DFT results

Si(100)-(2×1) surface with one NH<sub>2</sub> and one H per dimer and all NH<sub>2</sub> groups aligned on one side of the row, reaction N-H* + SiMe3(NMe2) → N-SiMe3* + HNMe2 (SiMe3(NMe2) = (dimethylamino)trimethylsilane), 1.18 nm² cell by rev-vdW-DF2//r²SCAN+rVV10 (remark: r2SCAN+rVV10 missed its lab check on barriers) → barrier height measured from the adsorbed state 1.19 eV, E<sub>TS</sub> relative to the separated reactants 0.70 eV
otherwise clean GaAs(111)A-2×2, reaction H* + H* → H2(g) (recombinative desorption) at two bonded surface atoms (Ga-H and As-H), 1.66 nm² cell by rev-vdW-DF2//r²SCAN+rVV10 (remark: r2SCAN+rVV10 missed its lab check on barriers; a higher saddle may lie on the way) → activation barrier 1.18 eV, reverse activation energy from the adsorbed products 1.55 eV
hydroxylated monoclinic HfO<sub>2</sub>(-111) with 2.3×10¹⁴ cm⁻² terminal and 2.3×10¹⁴ cm⁻² bridging OH groups, reaction O-H* + O-Hf(NMe2)3* → (O)2Hf(NMe2)2* + HNMe2 (later ligand exchange; following O-H* + Hf(NMe2)4 → O-Hf(NMe2)3* + HNMe2; the grafted Hf is bonded to two O of the surface), 1.31 nm² cell by ωB97M-V//r²SCAN+rVV10 (remark: r2SCAN+rVV10 missed its lab check on barriers) → activation barrier 1.50 eV, reverse activation energy from the adsorbed products 0.79 eV, maximum uphill energy along the full pathway through desorption, from any state to any later one 1.97 eV
α-cristobalite SiO<sub>2</sub>(101) terminated by 4.9 non-geminal single silanol groups per nm², reaction O-Sn(NMe2)3* + NH3 → O-Sn(NH2)(NMe2)2* + HNMe2 (co-reactant's ligand exchange; following O-H* + Sn(NMe2)4 → O-Sn(NMe2)3* + HNMe2; the grafted Sn is bonded to one O of the surface), 1.63 nm² cell by r²SCAN+rVV10 (remark: this method missed its lab check on barriers) → ΔE‡ (from the adsorbed state) 0.36 eV, E<sub>TS</sub> relative to separated reactants -0.39 eV, reverse activation energy from the adsorbed products 0.53 eV, maximum uphill energy along the full pathway through desorption, from any state to any later one 0.93 eV
bare Rh(111) surface, reaction NMe2* + H* → HNMe2 (ligand's removal by adsorbed hydrogen; following HNMe2 → NMe2* + H*), 0.99 nm² cell by r²SCAN+rVV10 (remark: not checked against measurements; a higher saddle may lie on the way; r2SCAN+rVV10's magnetism here may be an artefact) → activation barrier 1.25 eV, reverse activation energy from the adsorbed products 1.31 eV, maximum uphill energy along the full pathway through desorption, from any state to any later one 1.59 eV
bare W(110) surface, reaction Si(nPr)(OMe)3 → C6H15O3Si* + H* (by C-H scission; Si(nPr)(OMe)3 = trimethoxy(propyl)silane), 1.13 nm² cell by r²SCAN+rVV10 (remark: this method missed its lab check on barriers; the adsorbed molecule has a nearly broken bond) → barrier height measured from the adsorbed state 0.49 eV
a-Zn<sub>2</sub>SiO<sub>4</sub>, reaction Si-O + HF → Si-F + H-O of one molecule with one Si-O bond, at one 1.6 Å bond picked for a low transition state, with the attacked Si bonded to 4 O, and the leaving O to 1 Si and 1 Zn at an angle of 109° to the bond by r²SCAN+rVV10 (remark: barely checked against measurements; a learned potential made the glass; other bonds change too; probably about 0.2 eV too low, to judge by coupled cluster on molecules; the search is unsure in glasses with a metal; the molecule is no longer intact at the start; a higher saddle may lie on the way) → activation barrier ΔE‡ referenced to the molecule's most stable precursor state at the bond 0.63 eV
wurtzite CoO(0001) with 5.7 bridging OH per nm² (a model of cobalt's native oxide), reaction RuCp2 → C10H9Ru* + H* (by C-H scission, and then H2O leaves to the gas, taking the surface's OH with it; RuCp2 = bis(cyclopentadienyl)ruthenium), 1.40 nm² cell by optB88-vdW//r²SCAN+rVV10 (remark: r2SCAN+rVV10 missed its lab check on barriers; a higher saddle may lie on the way; an unconfirmed saddle; this method nearly closes the oxide's gap) → barrier height measured from the adsorbed state 0.74 eV, E<sub>TS</sub> relative to the separated reactants -0.03 eV
bare GaN(10-10) surface, reaction Zn (adatom) + Ga (top layer) → Zn (top layer) + Ga (adatom) (an adatom's exchange into the top layer), 1.32 nm² cell by ωB97M-V//r²SCAN+rVV10 (remark: not checked against measurements) → activation barrier 1.23 eV, reverse reaction barrier 1.54 eV
adatom-reconstructed clean Ge(111)-2×2, reaction SiH2Cl2(g) → SiHCl2* + H* (dissociative adsorption; SiHCl2 goes to the Ge rest atom and H to the Ge adatom) at an adatom and the nearest rest atom (bare Ge and bare Ge), 1.66 nm² cell by r²SCAN+rVV10 (remark: this method missed its lab check on barriers) → ΔE‡ (from the adsorbed state) 0.62 eV, E<sub>TS</sub> relative to separated reactants 0.24 eV, reverse reaction barrier 0.52 eV, overall energy barrier (largest rise from any state to a later one) 0.62 eV
bare Ru(0001) surface, reaction MoO2Cl2 → MoOCl* + O* + Cl* (in which further bonds part too), 1.01 nm² cell by rev-vdW-DF2//r²SCAN+rVV10 (remark: r2SCAN+rVV10 missed its lab check on barriers; a higher saddle may lie on the way; the adsorbed molecule has a nearly broken bond; the saddle may be that of another motion) → barrier height measured from the adsorbed state 0.54 eV
clean Si0.75Ge0.25(001)-2×1, reaction SiH4(g) → SiH3* + H* (dissociative adsorption) at the two atoms of one dimer (bare Si and bare Si), 2.41 nm² cell by r²SCAN+rVV10 (remark: this method missed its lab check on barriers; one random arrangement of the alloy) → ΔE‡ (from the adsorbed state) 0.27 eV, E<sub>TS</sub> relative to separated reactants -0.14 eV, reverse reaction barrier 2.08 eV, overall energy barrier (largest rise from any state to a later one) 0.27 eV
otherwise H-covered 4H-SiC(000-1), reaction SiHCl3(g) → SiHCl2* + Cl* (dissociative adsorption) at two neighbouring top atoms (bare C and bare C), 0.98 nm² cell by r²SCAN+rVV10 (remark: this method missed its lab check on barriers; a spin crossing wasn't calculated; its electronic state is in doubt) → ΔE‡ (from the adsorbed state) 0.73 eV, E<sub>TS</sub> relative to separated reactants 0.35 eV, reverse reaction barrier 3.07 eV, overall energy barrier (largest rise from any state to a later one) 0.73 eV
N-MoF<sub>5</sub>* on amorphous Si<sub>3</sub>N<sub>4</sub> (4.3 NH<sub>2</sub> nm⁻², 4.3 NH nm⁻²) formed from MoF<sub>6</sub> and N-H* by HF elimination, reaction MoF5* + H2 → MoHF4* + HF, 1.16 nm² cell by rev-vdW-DF2//r²SCAN+rVV10 (remark: not checked against measurements; its edge-sharing tetrahedra may be unusually reactive; one patch of a glass that a learned potential made; the precursor's own reaction is doubtful; the saddle may be that of another motion; the slab has a lower form) → barrier height measured from the adsorbed state 0.95 eV, E<sub>TS</sub> relative to the separated reactants 0.86 eV
amorphous WO<sub>3</sub> with 4.1 OH/nm² (model of the native oxide on W), reaction O-H* + Mo(C6H6)2 → O-Mo(C6H6)(C6H6·H)*, 1.46 nm² cell by r²SCAN+rVV10 (remark: this method missed its lab check on barriers; a lower path may exist; a spin crossing wasn't calculated; an electron probably moves on adsorption; may be too low, as electrons probably enter the slab's coarsely sampled conduction band; one patch of a glass that a learned potential made; the adsorbed molecule is an ion; the path was followed in a higher electronic state) → barrier height measured from the adsorbed state 1.25 eV
bare Pt(111) surface, reaction MoO2Br2 → MoO2Br* + Br*, 1.07 nm² cell by rev-vdW-DF2//r²SCAN+rVV10 (remark: r2SCAN+rVV10 missed its lab check on barriers; its electronic state is in doubt; the adsorbed molecule has a nearly broken bond) → barrier height measured from the adsorbed state 0.78 eV
Si0.5Ge0.5(100)-(2×1), with one F on each dimer atom, etch step (*Ge)(*GeF)(*Si)SiF + HF(g) → (*Ge)(*Si)SiF2 + *GeHF (HF breaking the Si-Ge dimer bond), at a site where one Si atom starts bonded to F at 1.59, Si at 2.36, Ge at 2.39, Ge at 2.47 Å, 1.22 nm² cell by RPBE//r²SCAN+rVV10 (remark: r2SCAN+rVV10 missed its lab check on barriers; one random arrangement of the alloy) → barrier height measured from the adsorbed state 1.28 eV, transition state energy with respect to the separated reactants 1.22 eV, E<sub>a</sub>,rev 2.19 eV
amorphous Al2O3 with 7.2 OH per nm², reaction O-H* + HBpin → O-B(pin)* + H2 (HBpin = pinacolborane), 1.11 nm² cell by rev-vdW-DF2//r²SCAN+rVV10 (remark: r2SCAN+rVV10 missed its lab check on barriers; a higher saddle may lie on the way; includes a surface proton's move; one patch of a glass that a learned potential made; other bonds change too; the slab has a lower form) → barrier height measured from the adsorbed state 0.74 eV
bare Co(0001), reaction SiMe2(NMe2)2 → SiMe2(NMe2)* + NMe2* (SiMe2(NMe2)2 = bis(dimethylamino)dimethylsilane), 0.84 nm² cell by r²SCAN+rVV10 (remark: this method missed its lab check on barriers; crowded by its periodic images) → barrier height measured from the adsorbed state 0.87 eV, E<sub>TS</sub> relative to the separated reactants -0.56 eV
bare Cu(111) surface, reaction WCl5 → WCl4* + Cl*, 0.88 nm² cell by rev-vdW-DF2//r²SCAN+rVV10 (remark: r2SCAN+rVV10 missed its lab check on barriers) → barrier height measured from the adsorbed state 0.25 eV, E<sub>TS</sub> relative to the separated reactants -1.67 eV
bare Mo(110) surface, reaction OctPO3H2 → C8H18O3P* + H* (by C-H scission; OctPO3H2 = octylphosphonic acid), 1.54 nm² cell by rev-vdW-DF2//r²SCAN+rVV10 (remark: r2SCAN+rVV10 missed its lab check on barriers; crowded by its periodic images) → barrier height measured from the adsorbed state 0.73 eV
otherwise clean Ge(001)-2×1, reaction PH2* → PH* + H* (decomposition of an adsorbed fragment; the group's H moves to a surface Ge atom that is three or more bonds from its site, and its P atom bonds to a surface Sn atom that is bonded to its site) at the two atoms of one dimer (Ge-PH2 and Sn-H), 2.56 nm² cell by rev-vdW-DF2//r²SCAN+rVV10 (remark: r2SCAN+rVV10 missed its lab check on barriers) → activation barrier 2.15 eV, reverse reaction barrier 2.06 eV
(01-12) InF<sub>3</sub> surface, ligand transfer F* + SiCl4 → Cl* + SiFCl3, which hands Cl to a top In atom (originally bonded to 6 F), 1.17 nm² cell by ωB97M-V//r²SCAN+rVV10 (remark: r2SCAN+rVV10 missed its lab check on barriers) → barrier height measured from the adsorbed state 0.33 eV, transition state energy with respect to the separated reactants -0.12 eV, reverse activation energy from the adsorbed products 0.94 eV, effective activation energy E<sub>a</sub>,eff (largest uphill climb from any state to a later one, desorption included) 0.33 eV
(100) HfF<sub>4</sub> surface, ligand transfer F* + HCl → Cl* + HF, which hands Cl to a top Hf atom (originally bonded to 6 F), 1.52 nm² cell by ωB97M-V//r²SCAN+rVV10 (remark: r2SCAN+rVV10 missed its lab check on barriers) → barrier height measured from the adsorbed state 0.67 eV, transition state energy with respect to the separated reactants 0.01 eV, reverse activation energy from the adsorbed products 0.28 eV, effective activation energy E<sub>a</sub>,eff (largest uphill climb from any state to a later one, desorption included) 0.88 eV